{"compound": "TiSi2", "space_group": "Cmcm", "system": "vacancy-mediated migration of Zn, substituting for Si, with an Si vacancy partner, cell setting a < c < b", "method": "RPBE on r2SCAN geometries", "remark": "not checked against measurements; activation energies built on it missed their lab check", "energy barrier for migration parallel to [100] [eV]": 0.73, "in-plane (010) migration barrier, upper bound [eV]": 0.75, "upper bound on the migration barrier for three-dimensional diffusion [eV]": 1.86, "peak energy of the highest impurity–vacancy exchange step, measured from the most strongly bound impurity–vacancy pair [eV]": 0.57}
{"compound": "TiC", "space_group": "Fm-3m", "system": "vacancy-mediated migration of Ge, substitutional on the C site, paired with V_C", "method": "r2SCAN", "remark": "not checked against measurements; activation energies built on it missed their lab check", "activation energy for migration in three dimensions [eV]": 2.65, "peak energy of the highest impurity–vacancy exchange step, measured from the most strongly bound impurity–vacancy pair [eV]": 2.14}
{"compound": "diffusion of the Si vacancy along the (112)[1-10] symmetric tilt grain boundary in C11b MoSi2", "method": "RPBE", "remark": "not checked against measurements", "barrier height for diffusive migration along [1-10] [eV]": 1.09, "barrier height for diffusive migration along [11-1] [eV]": 1.20, "minimum migration barrier over directions, relative to the bulk value [eV]": 0.56, "migration barrier in the easiest direction minus the bulk's, plus the segregation energy [eV]": -0.77}
{"compound": "diffusion of the Ti vacancy along the Σ13 (510)[001] symmetric tilt grain boundary in rock-salt TiN", "method": "PBEsol", "remark": "not checked against measurements", "barrier height for diffusive migration along [001] [eV]": 2.98, "barrier height for diffusive migration along [1-50] [eV]": 3.82, "minimum migration barrier over directions, relative to the bulk value [eV]": -1.04, "migration barrier in the easiest direction minus the bulk's, plus the segregation energy [eV]": -1.50}
{"compound": "Ti3SiC2", "space_group": "P63/mmc", "system": "Au migration by the vacancy mechanism, on Si's site, paired with a vacancy of Si", "method": "RPBE on r2SCAN geometries", "remark": "not checked against measurements; activation energies built on it missed their lab check", "activation energy for migration within the (001) plane [eV]": 0.57, "peak energy of the highest impurity–vacancy exchange step, measured from the most strongly bound impurity–vacancy pair [eV]": 0.22}
{"compound": "NbC", "space_group": "Fm-3m", "system": "Ti migration by the vacancy mechanism, on Nb's site, paired with a vacancy of Nb", "method": "PBEsol on r2SCAN geometries", "remark": "not checked against measurements; the ideal crystal is unstable in this method; activation energies built on it missed their lab check", "activation energy for migration in three dimensions [eV]": 5.26, "peak energy of the highest impurity–vacancy exchange step, measured from the most strongly bound impurity–vacancy pair [eV]": 4.58}
{"compound": "Zr", "space_group": "P63/mmc", "system": "Na migration by the vacancy mechanism, on Zr's site, paired with a vacancy of Zr", "method": "PBEsol on r2SCAN geometries", "remark": "not checked against measurements", "activation energy for migration within the (001) plane [eV]": 0.63, "upper bound on the migration barrier for three-dimensional diffusion [eV]": 0.74, "peak energy of the highest impurity–vacancy exchange step, measured from the most strongly bound impurity–vacancy pair [eV]": 0.31, "vacancy–solute binding energy, positive for attraction [eV]": 0.20}
{"compound": "ZrN", "space_group": "Fm-3m", "system": "vacancy-mediated migration of Hf, substitutional on the Zr site, paired with V_Zr", "method": "PBEsol on r2SCAN geometries", "remark": "not checked against measurements; activation energies built on it missed their lab check", "activation energy for migration in three dimensions [eV]": 4.70, "peak energy of the highest impurity–vacancy exchange step, measured from the most strongly bound impurity–vacancy pair [eV]": 4.70}
{"compound": "NbN", "space_group": "P-6m2", "system": "vacancy-mediated migration of Fe, substitutional on the N site, paired with V_N", "method": "PBEsol on r2SCAN geometries", "remark": "not checked against measurements; activation energies built on it missed their lab check", "activation energy for migration within the (001) plane [eV]": 3.22, "upper bound on the migration barrier for three-dimensional diffusion [eV]": 5.30, "peak energy of the highest impurity–vacancy exchange step, measured from the most strongly bound impurity–vacancy pair [eV]": 2.13}
{"compound": "NbB2", "space_group": "P6/mmm", "system": "interstitial Si (Si_i) diffusion", "method": "PBEsol on r2SCAN geometries", "remark": "not checked against measurements", "activation energy for migration within the (001) plane [eV]": 3.36, "upper bound on the migration barrier for three-dimensional diffusion [eV]": 3.36, "solution energy at the highest saddle point, relative to bulk Si [eV]": 11.06, "relative energy of the true interstitial configuration, referenced to the most stable configuration with the atom on a host site [eV]": 2.88, "migration barrier for purely interstitial diffusion, without occupying a host lattice site [eV]": 0.50}
{"compound": "diffusion of the pair of substitutional Ge and a vacancy on Al sites along the Σ3 (112)[1-10] symmetric tilt grain boundary in CsCl-type IrAl", "method": "r2SCAN", "remark": "not checked against measurements", "barrier height for diffusive migration along [1-10] [eV]": 2.49, "barrier height for diffusive migration along [11-1] [eV]": 3.08, "minimum migration barrier over directions, relative to the bulk value [eV]": -0.13, "migration barrier in the easiest direction minus the bulk's, plus the segregation energy [eV]": -0.45}
{"compound": "VN", "space_group": "P-6m2", "system": "vacancy-mediated migration of Mo, on the V sublattice, in a pair with one V vacancy", "method": "r2SCAN", "remark": "not checked against measurements; activation energies built on it missed their lab check", "energy barrier for migration parallel to [001] [eV]": 3.24, "upper bound on the migration barrier for three-dimensional diffusion [eV]": 3.75, "peak energy of the highest impurity–vacancy exchange step, measured from the most strongly bound impurity–vacancy pair [eV]": 3.24}
{"compound": "Nb4N3", "space_group": "I4/mmm", "system": "interstitial Zn (Zn_i) diffusion", "method": "optB86b-vdW on r2SCAN geometries", "remark": "not checked against measurements; a lower path may be missing", "activation energy for migration within the (001) plane [eV]": 3.70, "upper bound on the migration barrier for three-dimensional diffusion [eV]": 4.53, "solution energy at the highest saddle point, relative to bulk Zn [eV]": 7.14}
{"compound": "diffusion of the Si vacancy along the coincidence interface of Si-terminated CoSi2(111) with N-terminated wurtzite AlN(000-1)", "system": "coincidence-site match of 9:13 surface cells, θ = 13.9°, AlN strain 0.7%, 0.7%", "method": "r2SCAN", "remark": "this method missed its lab check; an idealized interface", "barrier height for diffusive migration along [-101] [eV]": 1.90, "barrier height for diffusive migration along [1-21] [eV]": 1.90, "minimum migration barrier over directions, relative to the bulk value [eV]": -0.01, "migration barrier in the easiest direction minus the bulk's, plus the segregation energy [eV]": -1.99}
{"compound": "OsAl", "space_group": "Pm-3m", "system": "vacancy-mediated migration of Sc, substitutional on the Al site, paired with V_Al", "method": "r2SCAN", "remark": "not checked against measurements; an upper bound; activation energies built on it missed their lab check", "activation energy for migration in three dimensions [eV]": 4.21, "peak energy of the highest impurity–vacancy exchange step, measured from the most strongly bound impurity–vacancy pair [eV]": 4.04}
{"compound": "InP", "system": "interstitial La (La_i) diffusion, path: the lowest for long-range travel, charge +3", "method": "HSE06", "activation energy for migration [eV]": 0.95}